{"compound": "reaction AlF* → Al* + F* on Al-terminated γ-TiAl(110)", "method": "harmonic transition-state theory on r2SCAN+rVV10//rev-vdW-DF2", "remark": "the same calculation in rev-vdW-DF2 missed its lab check on barriers; the saddle has no imaginary mode on a rigid slab; the energy of spin polarization is rev-vdW-DF2's; the slab's lower magnetic state isn't used", "log₁₀ of the forward rate constant kf (s⁻¹) at 200 °C": 1.4, "log₁₀ of the forward rate constant kf (s⁻¹) at 300 °C": 3.3, "log₁₀ of the forward rate constant kf (s⁻¹) at 400 °C": 4.6, "common logarithm of the rate constant of the back reaction in s⁻¹ per site, at 300 °C and unit coverages": 11.9, "reactive sticking coefficient at 300 °C (log10)": 0.0}
{"compound": "aluminum nitride AlN", "space_group": "P6_3mc", "system": "ordered alloy with B substituting for 1 of 8 Al atoms, wurtzite, charge-neutral Al7BN8 supercell, space group P3m1, (10-10)[-12-10] shear, other stress components relaxed", "method": "r2SCAN", "remark": "not checked against measurements; the functionals may not fail in the same way; earlier instabilities weren't tested; the crystal gives way abruptly", "ideal shear strength (ISS) taken as the first peak in true stress [GPa]": 15.1, "shear strain (engineering) at peak stress [%]": 12.6}
{"compound": "gas-phase dissociation GaMe(tBu) → GaMe + tBu", "method": "PBE0-D3(BJ)//ωB97X-D3(BJ)", "remark": "not checked against measurements", "bond strength (BDE, 0 K) [eV]": 0.93}
{"compound": "the aqueous cleavage of the Si-Ge bond of Si(SiH3)2(OH)-GeH3 (a cluster model of SiGe) by HF2⁻", "system": "3 further explicit waters, etchant at 1 mol/L, associative path", "method": "LC-ωPBE-D3(BJ)/SMD//B3LYP-D4", "remark": "this method missed its lab check; in ωB97M-V/SMD it lies below a neighboring minimum, so is no barrier from that side", "free energy of the H-transfer transition state TS3 relative to the isolated reactants at 25 °C [kJ mol⁻¹]": 54.4}